DFT results

LDA gives a neutral Ge monovacancy in Sn2GeSi (space group I-42d) (32-atom supercell, referenced to the pure elements) (remark: doubtful: it includes the strain energy of another functional's geometry) an E_form of 1.85 eV.